| formula | space group | case | method | longest Mo–neighbour distance in the first coordination sphere [angstrom] | strain perpendicular to the (001) plane [%] |
|---|---|---|---|---|---|
| wolframite-type MnMoO4 | P2/c | -0.75% biaxial strain in the (001) plane | DFT (r2SCAN) | 2.166 | 0.571 |